| Compound | Symmetry | System | Theory | Remark | Result |
|---|---|---|---|---|---|
| Li4NpO5 | I4/m | neutral Li interstitial, 30-atom cell | HISS | - | calculated E_gap (HOMO-LUMO) 2.621 eV; total magnetization of the cell 4 Bohr magnetons; largest local magnetic moment (spin contribution) 1.727 Bohr magnetons |
| La2ZnVO6 | R-3 | neutral V-on-La antisite, 30-atom cell, from the pure elements | N12 | doubtful: it includes the strain energy of another functional's geometry | E_form 5.1 eV |
| orthorhombic Ca2Ga2O5 | Ima2 | cadmium atom occupying a gallium lattice site (4-fold site), 25% Cd doping | TASK | - | largest local magnetic moment (spin contribution) 0.122 Bohr magnetons |
| monoclinic ScHfZr2N4 | P2/m | neutral scandium vacancy, 32-atom cell, μi = μi(pure element) | DFT (r2SCAN) | - | E_form 3.6 eV |
| ZrIn2Ga | P4/mmm | - | HSE12 | - | N(E) within ~0.4 eV of EF 0.319 states/eV per atom |
| hexagonal PbAt2 | P6_3mc | - | r2SCAN+rVV10 | - | reciprocal of the direction-averaged inverse hole effective mass 0.546 m_0 |
| Cr3Si-type Mo3Al | - | bismuth atom occupying a molybdenum lattice site, substitution level 1/24 | DFT-LDA | - | N(E) within ~0.4 eV of EF 0.545 states/eV per atom |
| Zr3TiO8 | Cmmm | - | hybrid DFT (HSE06) | - | calculated widest gap in the density of states around EF 4.225 eV; calculated E_gap (HOMO-LUMO) 4.225 eV |